DFT results

[DFT-HSE06] monoclinic B₄C (tetraboron carbide) (Cm, No. 8), Wᵢ (remark: a lower state may be missing; spin-orbit coupling matters here, and is left out; less sure for a partly filled d or f shell; a charge may not be stable; the host's gap may be too narrow; this method missed its lab check): E(+2/+1) - E_VBM = 1.52 eV, E_CBM - E(+2/+1) = 2.27 eV, E(+1/0) - E_VBM = 1.57 eV, E_CBM - E(+1/0) = 2.23 eV, E(-2/-3) - E_VBM = 3.65 eV, E_CBM - E(-2/-3) = 0.15 eV
[DFT-r2SCAN] beta-gallium sesquioxide (C2/m, No. 12), N_O–Hᵢ pair, minimum-energy configuration at every charge state (remark: the pair may not be bound; its two charges lie on unlike sites or axes; one charge would lose its carrier to a band; not checked against measurements): E(+3/+2) - E_VBM = -0.04 eV, pressure coefficient of ε(+3/+2) − E_V = -8 meV/GPa, rate of change with pressure of E_C − E_T for the (+3/+2) level = 53 meV/GPa
[r2SCAN+rVV10 + spin-orbit coupling] Na_In defect in a free-standing InSe monolayer (remark: such values missed their lab check): E(-1/-2) - E_VBM = 2.04 eV, E_CBM - E(-1/-2) = 0.00 eV, ε(-1/-2) vs. vacuum = -4.20 eV
[DD-r2SCAN] β-trisilicon tetranitride, P_Si–Hᵢ pair, μ_tot(q = -1) = 1 μB, μ_tot(q = -2) = 0 μB (remark: it has rearranged away from the named sites; one charge is never the lowest (negative U)): E(-1/-2) - E_VBM = 4.76 eV, E_CBM - E(-1/-2) = 2.19 eV
[DFT-HSE06] orthorhombic tritantalum pentanitride, Crᵢ (remark: a lower state may be missing; less sure for a partly filled d or f shell; a charge may not be stable; an unsure finite-size correction; this method missed its lab check): E(+6/+3) - E_VBM = 0.13 eV, E_CBM - E(+6/+3) = 2.15 eV
[G0W0 from r2SCAN + r2SCAN relaxation energies] monoclinic InAl₇N₈ (Cm, No. 8), W_Al, ordered compound, not a random alloy, Wyckoff site 4b, 4 × N at d_avg = 1.90 Å (remark: spin-orbit coupling matters here, and is left out; less sure for a partly filled d or f shell; an unsure finite-size correction; the host's gap may be too narrow; not converged with the cell's size; not checked against measurements): E(+3/+2) - E_VBM = 1.76 eV
[DD-RSH-CAM] h-BN (P63/mmc), Bi on B's site (remark: spin-orbit coupling matters here, and is left out): E(+1/0) - E_VBM = 0.76 eV, E_CBM - E(+1/0) = 5.97 eV, E(0/-2) - E_VBM = 5.67 eV, E_CBM - E(0/-2) = 1.06 eV
[DFT-HSE06] cubic Sc2O3 (Ia-3), F on O's site next to a vacancy of O, in its lowest form at each charge (remark: its two charges lie on unlike sites or axes; not checked against measurements): E(0/-1) - E_VBM = 5.45 eV, pressure coefficient of ε(0/-1) − E_V = 21 meV/GPa, rate of change with pressure of E_C − E_T for the (0/-1) level = -13 meV/GPa
[HISS] diamond cubic Si (Fd-3m), interstitial Ge, net spin 0 μB at charge 0 and 1 μB at charge -1 (remark: this method missed its lab check): E(0/-1) - E_VBM = 1.39 eV, E_CBM - E(0/-1) = 0.03 eV
[r2SCAN+rVV10] intralayer interstitial S_i in free-standing Janus 2H MoSSe monolayer (remark: the same atoms are lower as another defect; such values missed their lab check): E(0/-1) - E_VBM = 1.97 eV, E_CBM - E(0/-1) = -0.30 eV, ε(0/-1) vs. vacuum = -3.91 eV
[r2SCAN+rVV10 + spin-orbit coupling] Sn_W–V_Se complex in free-standing monolayer 2H-WSe₂ (remark: such values missed their lab check): E(-1/-2) - E_VBM = 1.53 eV, E_CBM - E(-1/-2) = -0.12 eV, ε(-1/-2) vs. vacuum = -3.56 eV
[DFT-HSE06] bromellite (beryllium monoxide), Bᵢ (remark: a lower state may be missing; the guest may have taken a host atom's site; the host's gap may be too narrow; this method missed its lab check): E(+3/+1) - E_VBM = 4.60 eV, E_CBM - E(+3/+1) = 4.96 eV
[dielectric-dependent range-separated hybrid r2SCAN] Se on Sn's site in free-standing monolayer 1T-SnSe2 (remark: the defect holds the carrier little better than the perfect sheet does; one charge is never the lowest in HSE06 (negative U); such values missed their lab check): E(+1/0) - E_VBM = 0.06 eV, E_CBM - E(+1/0) = 2.30 eV, ε(+1/0) vs. vacuum = -6.98 eV
[r2SCAN with HSE06 band edges] sinoite (disilicon dinitride oxide), Sc_Si (remark: less sure for a partly filled d or f shell; an unsure finite-size correction; the host's gap may be too narrow; this method missed its lab check): E(-1/-3) - E_VBM = 6.24 eV, E_CBM - E(-1/-3) = 0.38 eV
[DFT-r2SCAN] monoclinic InGaZnO₄ (indium gallium zinc oxide) (P2/m, No. 10), substitutional vanadium on the Ga site, ordered cations, ground-state configuration in each charge state (remark: not checked against measurements): E(+2/+1) - E_VBM = 1.08 eV, pressure coefficient of ε(+2/+1) − E_V = -21 meV/GPa, rate of change with pressure of E_C − E_T for the (+2/+1) level = 40 meV/GPa
[r2SCAN+rVV10] H-adatom-decorated Ti_Mo in isolated 1L 2H-MoSe₂ (remark: depends on the cell's size; the same atoms are lower as another defect; such values missed their lab check): E(+1/0) - E_VBM = -0.20 eV, E_CBM - E(+1/0) = 1.77 eV, ε(+1/0) vs. vacuum = -5.78 eV
[r2SCAN with HSE06 band edges] bixbyite diindium trioxide (Ia3̄, No. 206), As_O (remark: an unsure finite-size correction; the host's gap may be too narrow; this method missed its lab check): E(+3/+1) - E_VBM = 2.00 eV, E_CBM - E(+3/+1) = 0.61 eV
[DFT-HSE06] α-niobium(IV) oxide, H_O, 16f site, 3-fold Nb coordination, ⟨d⟩ = 2.04 Å (remark: may be too shallow; a charge may not be stable; this method missed its lab check): E(+1/0) - E_VBM = 1.13 eV, E_CBM - E(+1/0) = 0.38 eV, E(0/-1) - E_VBM = 1.33 eV, E_CBM - E(0/-1) = 0.18 eV
[DD-r2SCAN] alpha-quartz SiO2 (P3221), S on O's site next to a vacancy of O, net spin 1 μB at charge -1 and 0 μB at charge -2, in a metastable form at charge -2 (remark: the same atoms are lower as another defect): E(-1/-2) - E_VBM = 9.98 eV, E_CBM - E(-1/-2) = 0.60 eV
[DFT-HSE06] H-adatom-decorated Ti_W in isolated 1L 2H-WS₂ (remark: depends on the cell's size; the same atoms are lower as another defect; such values missed their lab check): E(+1/0) - E_VBM = -0.08 eV, E_CBM - E(+1/0) = 2.44 eV, ε(+1/0) vs. vacuum = -6.19 eV
[DD-RSH-CAM] monoclinic zirconium(IV) oxide, Ba_Zr (remark: a charge may not be stable): E(+1/0) - E_VBM = 1.81 eV, E_CBM - E(+1/0) = 4.48 eV, E(0/-1) - E_VBM = 1.94 eV, E_CBM - E(0/-1) = 4.35 eV
[dielectric-dependent range-separated hybrid r2SCAN] (OH)_S defect in isolated 1L 1T-PtS₂ (remark: such values missed their lab check): E(+1/0) - E_VBM = 1.63 eV, E_CBM - E(+1/0) = 1.53 eV, ε(+1/0) vs. vacuum = -5.63 eV, E(0/-1) - E_VBM = 2.47 eV, E_CBM - E(0/-1) = 0.69 eV, ε(0/-1) vs. vacuum = -4.80 eV
[DFT-HSE06] 2H-MoS2 (P63/mmc), F on S's site (remark: this method missed its lab check): E(+1/0) - E_VBM = 0.51 eV, E_CBM - E(+1/0) = 0.94 eV
[rev-vdW-DF2] interstitial carbon within the layer of free-standing single-layer 1T-HfS₂ (remark: the same atoms are lower as another defect; one charge is never the lowest in HSE06 (negative U); such values missed their lab check): E(+2/+1) - E_VBM = 0.28 eV, E_CBM - E(+2/+1) = 0.95 eV, ε(+2/+1) vs. vacuum = -6.24 eV, E(+1/0) - E_VBM = 0.25 eV, E_CBM - E(+1/0) = 0.97 eV, ε(+1/0) vs. vacuum = -6.26 eV